Calculated properties

According to PBEsol, Ca4AsSe2Cl (#139) (remark: doubtful) has a static permittivity of 13.2.

According to r2SCAN, RbKMgH4 (#107) (at 5 GPa) has a static permittivity of 6.2.

According to PBEsol, ordered BaS0.2Se0.8 (#71) has a static permittivity of 14.2.

At the PBEsol level, Mg2SiGeO6 (C2/m) shows a static permittivity of 16.6.

According to r2SCAN, Ba2Ag5LaSe5S (#8) (+1% biaxial strain in the (010) plane, other dimensions held) has a static permittivity of 15.0.

At the r2SCAN level, ZrRhSb (#216) shows a static permittivity of 21.7.

At the PBEsol level, AlNbO4 (I-4m2) shows a static permittivity of 22.5. In the lab, AlNbO4 (C2/m) shows a static permittivity of 12 (ceramic, microwave frequency).

At the PBEsol level, NaAsS2 (#9) shows a static permittivity of 9.6.